Crystal & Case & Theory & Remark & Fermi level, counted upwards from the conduction band minimum, at which the ion takes two electrons and parts into a neutral O vacancy and a distant ion (charge +1) [eV] \\
\hline
one Cl atom replacing one O atom in a-InGaZnO4 & local environment of the original O: three In–O bonds (2.06, 2.21, 2.24 Å), one Zn–O bond (2.16 Å) & hybrid DFT (HSE06) & a learned potential made the glass; not checked against measurements; one site in one model; includes a lasting rearrangement of the glass & 0.24 \\